Simulation summary

1. bare Cu(111) surface, Hf(NO3)4 adsorbed on a full inhibitor layer of aniline (bound by aniline → C6H6N* + ½ H2; 5.4 per nm²), less one molecule per cell,, cell footprint 1.48 nm²: optB88-vdW//r2SCAN+rVV10 (remark: not checked against measurements) energy change on adsorption of the intact molecule (negative if bound) -0.66 eV
2. near-interface Si dangling bond backed by three N, Si₃N₄ on the polar faces of GaN, 5.1 Å into the amorphous Si3N4 from interface 2, the N face, (000-1), of GaN against Si3N4, total charge 0, reaction: Si-H + H′2 → Si-H′ + HH′: RPBE + transition-state theory with a kT/h prefactor (remark: one path at one site in one model; a route with other bond changes is lower; not checked against measurements) common logarithm of the forward rate coefficient in s⁻¹, with zero-point correction, at 125 °C -16.0, common logarithm of the forward rate coefficient in s⁻¹, with zero-point correction, at 400 °C -4.0, log10(k_reverse [s⁻¹]) at 125 °C, incl. ZPE -16.0, log10(k_reverse [s⁻¹]) at 400 °C, incl. ZPE -4.0
3. Hf(N(CH3)2)2(NH) adsorbed on Hf/N-terminated HfN(100): optB88-vdW//rev-vdW-DF2 (remark: the same calculation in rev-vdW-DF2 missed its lab check; the program warned about an electronic state) E_f (vs. Hf(s), CH₄(g), NH₃(g), H₂(g)) -0.86 eV
4. TiC in Fm-3m, randomly placed C vacancies, 5.8 per 100 lattice sites, or 12% of the C sites: PBEsol density of states at the Fermi level 0.25 states/(eV atom)